DFT results

crystal, symmetry, system, method, remark, result
CuH4WNS4, I-4, -, r2SCAN+rVV10, doubtful: it includes the strain energy of another functional's geometry, E_form -0.53 eV per atom
tetragonal intermetallic HfMgAl2, "P4/mmm, No. 123", at the lattice parameters of HfZnAl2, GGA-PBEsol, -, theoretical electronic band gap 0.00 eV